Computed values

α-cristobalite SiO₂(101) with a single-silanol density of 4.9 nm⁻², band of the scissor of CH2 bonded to C and Ru (mixed with the C-C stretch of CH2 bonded to C and Ru; antisymmetric deformation of CH3 bonded to C; 2 modes per cell) at the reacting site after the step O-H* + Ru(EtCp)(dmpd) → O-Ru(dmpd)* + EtCpH (dmpd = 2,4-dimethylpentadienyl), simulation cell of 1.6 nm²
functional: GGA-PBEsol
remark: not checked against measurements; the product may have lower forms; rough, from few k-points
integrated IR absorption intensity per cell, summed over both in-plane polarisations: 17 km/mol